DFT results

GaAs (space group F-43m), ordered alloy with Se on 1 of 8 As sites, neutral Ga8As7Se cell of symmetry F-43m, in tension along [111], other stresses relaxed by PBEsol → tensile stress (true) at 13.8% extension 10.0 GPa, tensile stress (true) at 15% extension 9.92 GPa, tensile stress (true) at 17.5% extension 9.52 GPa
nickel (Ni) (space group Fm$\bar{3}$m), under uniaxial tension along [111], all other stress components relaxed by r2SCAN (remark: past the first instability in PBEsol) → tensile stress (true) at 15% extension 32.5 GPa, tensile stress (true) at 17.5% extension 34.4 GPa, tensile stress (true) at 20% extension 35.3 GPa, tensile stress (true) at 22.5% extension 35.9 GPa, tensile stress (true) at 25% extension 36.0 GPa, tensile stress (true) at 27.5% extension 35.2 GPa
IrO2 (space group P42/mnm), rutile-type structure, in tension along [110], other stresses relaxed by RPBE (remark: past the first instability in r2SCAN) → tensile stress (true) at 15% extension 27.4 GPa
cobalt metal (Co) (space group P6$_{3}$/mmc), under uniaxial tension along [0001], all other stress components relaxed by PBEsol → tensile stress (true) at 1% extension 4.00 GPa, tensile stress (true) at 2.5% extension 9.53 GPa, tensile stress (true) at 5% extension 17.5 GPa, tensile stress (true) at 7.5% extension 24.0 GPa, tensile stress (true) at 10% extension 29.4 GPa
platinum monosilicide (PtSi) (space group Pnma), MnP-type phase, cell edges b < a < c, stretched along [100] with zero transverse and shear stresses by PBEsol (remark: in r2SCAN the structure is unstable, or nearly so, even before it's strained) → tensile stress (true) at 13.8% extension 11.8 GPa, tensile stress (true) at 15% extension 12.1 GPa, tensile stress (true) at 17.5% extension 12.5 GPa, tensile stress (true) at 18.8% extension 12.3 GPa, tensile stress (true) at 20% extension 11.9 GPa
Os (space group P63/mmc), in tension along [10-10], other stresses relaxed by RPBE (remark: past the first instability in r2SCAN) → tensile stress (true) at 15% extension 47.4 GPa, tensile stress (true) at 16.2% extension 47.6 GPa, tensile stress (true) at 17.5% extension 47.4 GPa, tensile stress (true) at 20% extension 45.8 GPa
Sn (space group I41/amd), white-tin-type structure, in tension along [110], other stresses relaxed by PBEsol → tensile stress (true) at 1% extension 0.67 GPa, tensile stress (true) at 2.5% extension 1.56 GPa, tensile stress (true) at 5% extension 2.82 GPa, tensile stress (true) at 7.5% extension 3.67 GPa, tensile stress (true) at 8.8% extension 3.91 GPa, tensile stress (true) at 10% extension 4.02 GPa
indium monophosphide (InP) (space group F$\bar{4}$3m), ordered alloy with N substituting for 1 of 8 P atoms, neutral In$_{8}$P$_{7}$N supercell, space group F$\bar{4}$3m, uniaxial tension along [111], all other stress components relaxed by PBEsol → tensile stress (true) at 11.2% extension 10.6 GPa, tensile stress (true) at 11.6% extension 10.6 GPa
ruthenium monosilicide (RuSi) (space group Pm$\bar{3}$m), under uniaxial tension along [211], all other stress components relaxed by RPBE (remark: past the first instability in r2SCAN) → tensile stress (true) at 22.5% extension 19.8 GPa, tensile stress (true) at 25% extension 19.8 GPa, tensile stress (true) at 27.5% extension 19.7 GPa, tensile stress (true) at 30% extension 19.5 GPa, tensile stress (true) at 32.5% extension 17.7 GPa
tin(II) oxide (SnO) (space group P4/nmm), litharge structure, in tension along [001], other stresses relaxed by optB88-vdW → tensile stress (true) at 1% extension 0.25 GPa, tensile stress (true) at 2.5% extension 0.55 GPa, tensile stress (true) at 5% extension 1.00 GPa, tensile stress (true) at 7.5% extension 1.29 GPa, tensile stress (true) at 10% extension 1.46 GPa, tensile stress (true) at 12.5% extension 1.58 GPa
molybdenum (Mo) (space group Im$\bar{3}$m), ordered alloy with Zr substituting for 1 of 16 Mo atoms, uncharged Mo$_{15}$Zr ordered cell, symmetry Pm-3m, pulled along [100] under uniaxial stress by r2SCAN → tensile stress (true) at 1% extension 3.65 GPa, tensile stress (true) at 2.5% extension 8.79 GPa, tensile stress (true) at 5% extension 16.4 GPa, tensile stress (true) at 7.5% extension 22.7 GPa, tensile stress (true) at 10% extension 27.2 GPa, tensile stress (true) at 11.2% extension 28.3 GPa
titanium disilicide (TiSi$_{2}$) (space group Fddd), C54 structure, b < a < c, uniaxial strain perpendicular to (010), in-plane lattice parameters fixed by RPBE (remark: past the first instability in r2SCAN) → tensile stress (true) at 18% extension 26.2 GPa, tensile stress (true) at 21% extension 26.3 GPa, tensile stress (true) at 24% extension 25.8 GPa
copper (Cu) (space group Fm$\bar{3}$m), ordered alloy with Hf substituting for 1 of 16 Cu atoms, Cu$_{15}$Hf, no net charge, symmetry Im-3m, stretched along [110], other stresses zero by r2SCAN → tensile stress (true) at 1% extension 1.13 GPa, tensile stress (true) at 2.5% extension 2.46 GPa, tensile stress (true) at 3.8% extension 3.24 GPa, tensile stress (true) at 4.4% extension 3.51 GPa, tensile stress (true) at 5% extension 3.70 GPa, tensile stress (true) at 5.5% extension 3.79 GPa
tantalum trialuminide (TaAl$_{3}$) (space group I4/mmm), D0_22, uniaxial-strain loading perpendicular to (110), no lateral relaxation by RPBE → tensile stress (true) at 1.2% extension 3.33 GPa, tensile stress (true) at 3% extension 7.64 GPa, tensile stress (true) at 6% extension 13.3 GPa, tensile stress (true) at 9% extension 17.3 GPa, tensile stress (true) at 12% extension 20.2 GPa, tensile stress (true) at 15% extension 22.0 GPa
CuAl2 (space group I4/mcm), C16 structure, in tension along [110], other stresses relaxed by RPBE (remark: past the first instability in r2SCAN) → tensile stress (true) at 17.5% extension 10.1 GPa
magnesium aluminium oxide (MgAl$_{2}$O$_{4}$) (space group Fd$\bar{3}$m), spinel, uniaxial-stress tension along [110] by r2SCAN → tensile stress (true) at 15% extension 24.6 GPa
barium metatitanate (BaTiO$_{3}$) (space group P4mm), tetragonal perovskite, [101] uniaxial tensile stress, remaining stresses relaxed to zero by PBEsol (remark: in r2SCAN the structure is unstable, or nearly so, even before it's strained; past the peak, where the crystal may have given way) → tensile stress (true) at 12.2% extension 7.18 GPa
elemental ruthenium (Ru) (space group P6$_{3}$/mmc), ordered alloy with Zn substituting for 1 of 16 Ru atoms, neutral Ru$_{15}$Zn supercell, space group P$\bar{6}$m2, uniaxial tension along [0001], all other stress components relaxed by RPBE → tensile stress (true) at 1% extension 4.25 GPa, tensile stress (true) at 2.5% extension 10.2 GPa, tensile stress (true) at 5% extension 18.6 GPa, tensile stress (true) at 7.5% extension 24.5 GPa, tensile stress (true) at 10% extension 27.2 GPa, tensile stress (true) at 12.5% extension 28.0 GPa
Ge (space group Fd-3m), ordered alloy with In on 1 of 16 Ge sites, neutral Ge15In cell of symmetry F-43m, in tension along [111], other stresses relaxed by r2SCAN → tensile stress (true) at 15% extension 12.6 GPa, tensile stress (true) at 17.5% extension 12.8 GPa, tensile stress (true) at 20% extension 12.4 GPa
zirconium(III) nitride (ZrN) (space group Fm$\bar{3}$m), uniaxial deformation normal to the (100) planes, Poisson effect suppressed by PBEsol (remark: past the first instability in r2SCAN) → tensile stress (true) at 12% extension 33.9 GPa, tensile stress (true) at 13.4% extension 34.1 GPa, tensile stress (true) at 15% extension 33.8 GPa, tensile stress (true) at 18% extension 32.5 GPa
lithium fluoride (LiF) (space group Fm$\bar{3}$m), under uniaxial tension along [111], all other stress components relaxed by RPBE → tensile stress (true) at 15% extension 17.0 GPa
aluminium nitride (AlN) (space group P6$_{3}$mc), ordered alloy with O substituting for 1 of 8 N atoms, neutral wurtzite-based Al$_{8}$N$_{7}$O cell of symmetry P1, uniaxial tensile stress along [0001], transverse and shear stresses relaxed by RPBE (remark: may be of another magnetic state; the cell distorts with no load, and only one orientation of that was followed; a metastable form, as the cell has a lower one with no load) → tensile stress (true) at 1% extension 2.88 GPa, tensile stress (true) at 2.5% extension 7.28 GPa, tensile stress (true) at 5% extension 14.4 GPa, tensile stress (true) at 6.2% extension 17.8 GPa, tensile stress (true) at 7.5% extension 20.8 GPa, tensile stress (true) at 8.8% extension 23.5 GPa
vanadium(III) nitride (VN) (space group Fm$\bar{3}$m), under uniaxial tension along [100], all other stress components relaxed by r2SCAN (remark: in r2SCAN the structure is unstable, or nearly so, even before it's strained; run without spin, though a magnetic state lies lower at the highest stress) → tensile stress (true) at 1% extension 5.44 GPa, tensile stress (true) at 2.5% extension 12.5 GPa, tensile stress (true) at 5% extension 21.5 GPa, tensile stress (true) at 7.5% extension 27.4 GPa, tensile stress (true) at 10% extension 30.9 GPa, tensile stress (true) at 12.5% extension 32.7 GPa
cadmium monosulfide (CdS) (space group F$\bar{4}$3m), under uniaxial tension along [110], all other stress components relaxed by RPBE → tensile stress (true) at 27.5% extension 6.50 GPa, tensile stress (true) at 28.7% extension 6.39 GPa, tensile stress (true) at 30% extension 6.18 GPa
niobium(III) nitride (NbN) (space group Fm$\bar{3}$m), relaxed [111] tensile loading at a fixed hydrostatic pressure of 4 GPa, with the pressurized crystal as the stress and strain reference by RPBE (remark: in r2SCAN the structure is unstable, or nearly so, even before it's strained) → tensile stress (true) at 45% extension 92.7 GPa, tensile stress (true) at 47.5% extension 94.0 GPa, tensile stress (true) at 50% extension 94.5 GPa, tensile stress (true) at 52.5% extension 94.6 GPa, tensile stress (true) at 55% extension 94.0 GPa, tensile stress (true) at 57.5% extension 92.8 GPa
zinc monosulfide (ZnS) (space group P6$_{3}$mc), hexagonal wurtzite, tensile loading parallel to [2$\bar{1}$$\bar{1}$0], cell otherwise free to deform by PBEsol → tensile stress (true) at 30% extension 11.1 GPa
rhodium monosilicide (RhSi) (space group P2$_{1}$3), B20 structure, loaded in tension along [100] under uniaxial stress by r2SCAN → tensile stress (true) at 6.2% extension 7.42 GPa, tensile stress (true) at 7.5% extension 6.65 GPa
wolfram (W) (space group Im$\bar{3}$m), ordered alloy with Ir substituting for 1 of 16 W atoms, uncharged W$_{15}$Ir ordered cell, symmetry Pm-3m, pulled along [100] under uniaxial stress by RPBE → tensile stress (true) at 13.8% extension 21.1 GPa, tensile stress (true) at 15% extension 20.2 GPa
HfS2 (space group P-3m1), 1T polytype, in tension along [10-10], other stresses relaxed by optB88-vdW (remark: past the first instability in r2SCAN+rVV10) → tensile stress (true) at 15% extension 14.6 GPa, tensile stress (true) at 17.5% extension 15.8 GPa, tensile stress (true) at 20% extension 16.4 GPa, tensile stress (true) at 22.5% extension 16.7 GPa, tensile stress (true) at 25% extension 16.6 GPa, tensile stress (true) at 27.5% extension 16.3 GPa
silicon(IV) oxide (SiO$_{2}$) (space group P4$_{1}$2$_{1}$2), tetragonal α-cristobalite, [001] tension, other five stress components relaxed by r2SCAN (remark: past the first instability in r2SCAN) → tensile stress (true) at 5% extension 2.20 GPa, tensile stress (true) at 7.5% extension 3.34 GPa, tensile stress (true) at 10% extension 4.42 GPa, tensile stress (true) at 12.5% extension 5.60 GPa, tensile stress (true) at 15% extension 7.52 GPa, tensile stress (true) at 15.6% extension 8.18 GPa
trinickel silicide (Ni$_{3}$Si) (space group Pm$\bar{3}$m), Cu3Au-type (L1_2), tensile loading in the [100] direction, zero transverse and shear stresses by PBEsol (remark: past the first instability in r2SCAN) → tensile stress (true) at 5% extension 11.9 GPa, tensile stress (true) at 7.5% extension 17.9 GPa, tensile stress (true) at 10% extension 23.5 GPa, tensile stress (true) at 12.5% extension 28.4 GPa, tensile stress (true) at 15% extension 32.7 GPa, tensile stress (true) at 17.5% extension 36.0 GPa
common salt (NaCl) (space group Fm$\bar{3}$m), under uniaxial tension along [111], all other stress components relaxed by RPBE (remark: past the first instability in r2SCAN) → tensile stress (true) at 22.5% extension 6.68 GPa, tensile stress (true) at 25% extension 7.24 GPa, tensile stress (true) at 27.5% extension 7.75 GPa, tensile stress (true) at 30% extension 8.19 GPa, tensile stress (true) at 32.5% extension 8.57 GPa, tensile stress (true) at 35% extension 8.89 GPa